Calculated properties

PBE+U gives AlCrMnVO6 (space group R3, #146) a calculated energy band gap of 0.49 eV.
PBE gives an As(Ge) center (site 2 of 4) in Ge4Si3C (space group R3m, #160) (1 in 16) an average DOS within approximately ±0.4 eV of the Fermi level of 0.118 states/eV per atom.
SCAN gives SnGe3SeTe3 (space group P1, #1) (under -1% of biaxial strain in the (001) plane (on the ordered crystal's own axes)) a calculated electronic gap between occupied and empty levels of 0.165 eV.
RPBE predicts that a 2D sheet of WSSe (space group R3m, #160) (2 layers) (remark: doubtful) has an electron affinity χ of 3.15 eV.
PBE predicts that a (11-20)-oriented GaAuMg2Li4 surface (space group R3m, #160) (11.5 Å film) has a mean nearest-neighbour distance of 2.751 Å, a vertical distance between the film's topmost and bottommost nuclei of 9.527 Å and a minimum interatomic distance of 2.647 Å.
HSE06@PBE predicts that a (0 1 0)-oriented Ge2STe surface (space group Cm, #8) (8.0 Å film) has a calculated smallest direct gap of 1.309 eV.
PBEsol predicts that a (1 1 0)-oriented ZB GaAs surface (22.0 Å film) has a mean nearest-neighbour distance of 2.456 Å, a vertical distance between the film's topmost and bottommost nuclei of 20.61 Å and a minimum interatomic distance of 2.434 Å.
PET-MAD-S 1.6 (machine-learned potential) gives SnMg4GeSi2N8 (space group P1, #1) a heat of formation of -0.99 eV/atom.